{"compound": "Al on a Si site at the Si-terminated NiSi2(111)/N-terminated TiN(111) coincidence interface", "system": "solute coverage 1 atom per 0.88 nm², 7:12 coincidence cell, 10.9° rotation, TiN strained -2.8% and -2.8%", "method": "DFT-PBEsol", "remark": "not checked against measurements; an idealized interface, with no sites tried inside the TiN", "segregation energy from a substitutional site in bulk NiSi2 (negative if bound) (most stable site) [eV]": 0.05}